Simulation summary

## Zn$_{2}$SnO$_{4}$ (P$_{4122}$) doped with 1.5×10^21 cm^-3 Sb on Sn sites (12.5% substitution), non-SOC calculation, ordered array of neutral impurities, host at its undoped r2SCAN lattice constants
HSE06 on r²SCAN geometries results
remark: not checked against measurements
band velocity at the Fermi surface normalized to the undoped band's (corrected for the dopant array's band folding): 1.03
spectral weight of the unfolded band at the Fermi surface: 94 %
Sb character of the band at the Fermi surface: 8.9 %
host band weight on the substitution site before doping (at the Fermi surface): 3.0 %

## pristine Al(111), ordered monolayer of the phosphonic acid C11H26NO3P (R-PO(OH)2 → RPO3H* + ½ H2, R = 11-aminoundecyl), molecular coverage 4.84 nm⁻², 1 per periodic cell
r²SCAN+rVV10 on rev-vdW-DF2 geometries results
remark: not checked against measurements
work function of the bare surface: 4.21 eV

## reaction Al(Cp)* → Al* + (Cp)* on Al/Cu-terminated η2-CuAl(001) (axes b < c < a)
harmonic transition-state theory on optB88-vdW//rev-vdW-DF2 results
remark: the same calculation in rev-vdW-DF2 missed its lab check on barriers; only an estimate, as no saddle converged
200 °C forward rate constant, log10(k/s⁻¹): 11.7
300 °C forward rate constant, log10(k/s⁻¹): 11.7
400 °C forward rate constant, log10(k/s⁻¹): 11.7
log10 k$_{b}$ (s⁻¹ per site, unit coverages) at 300 °C: 7.7
log10 γ at 300 °C, γ = reaction probability per gas-surface collision: 0.0

## AlClF$_{2}$ on the Al-terminated (10$\bar{1}$1) surface of Ni$_{2}$Al$_{3}$
r²SCAN+rVV10//rev-vdW-DF2 results
remark: the same calculation in rev-vdW-DF2 missed its lab check on binding energies
adsorption free energy in the harmonic approximation at 200 °C and 10 Pa: -1.50 eV
adsorption free energy in the harmonic approximation at 300 °C and 10 Pa: -1.24 eV
adsorption free energy in the harmonic approximation at 400 °C and 10 Pa: -0.98 eV